Simulation summary

| crystal | space group | functional | DOS at the Fermi level [per eV per atom] |
|---|---|---|---|
| Nb8Zn | #139 | r²SCAN | 0.95 |
| Ir2LaP2 | #139 | r²SCAN | 0.35 |
| In4MgRh | #140 | r²SCAN | 0.43 |
| ScSn2Zn | #123 | r²SCAN | 0.43 |